DFT results

r²SCAN predicts that RuNiIr (space group I4mm, #107) (on the lattice of RuNiCu) has a phonon-limited basal-plane resistivity at room temperature of 7.724 uOhm cm, a 300 K lattice-scattering resistivity along c of 9.973 uOhm cm, a λep of 0.410 and an average distance an electron travels between collisions at room temperature of 5.849 nm.

LDA predicts that V2IrC (space group R-3m) has a density of states N(E) averaged over approximately EF ± 0.2 eV of 0.732 states/eV per atom and an average Fermi velocity of 3.540 10⁵ m/s.

LDA predicts that AuAlS2 (space group R-3m, #166) has a reciprocal of the direction-averaged inverse hole effective mass of 0.595 m_e.

r²SCAN gives InGa3PSb3 (space group Cm, #8) a wavenumber of the lowest-lying optical phonon at the Brillouin zone centre (negative if imaginary) of -42.13 cm^-1.

HSE predicts that Ca2LaNi (space group P4mm) (remark: doubtful: it includes the strain energy of another functional's geometry) has a formation energy from the elements of -0.05 eV per atom.

rigid-ion Morse (force field) predicts that Ba2SrZr3O9 (space group P3m1, #156) (remark: doubtful; without LO-TO splitting) has an ω_max(Γ) of 929 cm^-1.

GGA-PBEsol gives Al3P2Sb (space group I-4m2, #119) a calculated minimum direct energy gap of 1.111 eV.

HSE gives Ir2RhAl3 (space group Cmmm, #65) (-2% biaxial strain in the (001) plane) a wavenumber of the lowest-lying optical phonon at the Brillouin zone centre (negative if imaginary) of 116.7 cm^-1.

r2SCAN+D3(BJ)-ATM gives Sr2Se3S3 (space group P1, #1) an effective mass of electrons of 0.57 m_e.

PET-OMat-S (machine-learned potential) predicts that SrGeS2 (space group Pm, #6) has a K0 of 42 GPa.

SevenNet-0 (machine-learned potential) predicts that Zn3Al (space group C2/m) (-1% biaxial strain in the (010) plane) (remark: without LO-TO splitting) has an ω_max(Γ) of 207 cm^-1.

rVV10 gives 3R-gallium selenide (+0.8% uniaxial strain along [11-20]) a wavenumber of the lowest-lying optical phonon at the Brillouin zone centre (negative if imaginary) of 54.45 cm^-1.